Computed values

Task: estimate the TASK result for C-for-O substitution with extra H near the interface of a-SiO₂ capping a-InGaZnO₄ (model 2) (within non-crystalline InGaZnO₄, 3.4 Å from interface no. 2) (remark: one site in one model; a metastable level in HSE06; includes a wider rearrangement of the stack; the same calculation in HSE06 missed its lab check).
Answer: Fermi level above the amorphous InGaZnO₄ VBM at which charge states +2 and +1 have equal formation energy 1.22 eV and Fermi level above the amorphous InGaZnO₄ VBM at which charge states +1 and 0 have equal formation energy 1.47 eV

Task: estimate the TASK result for substitutional Mg on an Ga site near the amorphous Al₂O₃/amorphous InGaZnO₄ interface (interface 2, depth 0.2 Å into a-InGaZnO₄, 5 oxygen neighbors) (remark: one site in one model; a metastable level in HSE06; the glass itself may hold the carrier; involves a charge at which the stack's own anions bond to each other; the same calculation in HSE06 missed its lab check).
Answer: Fermi level above the amorphous InGaZnO₄ VBM at which charge states +1 and 0 have equal formation energy 0.57 eV

Q: What does HISS give for Si on Hf's site near the interface of amorphous HfO2 on amorphous InGaZnO4 (2.6 Å into the amorphous HfO2 from interface 1) (remark: one site in one model; includes a wider rearrangement of the stack; involves a charge at which the stack's own anions bond to each other; the same calculation in HSE06 missed its lab check)?
A: The Fermi level above the amorphous InGaZnO₄ VBM at which charge states +2 and 0 have equal formation energy is 2.38 eV.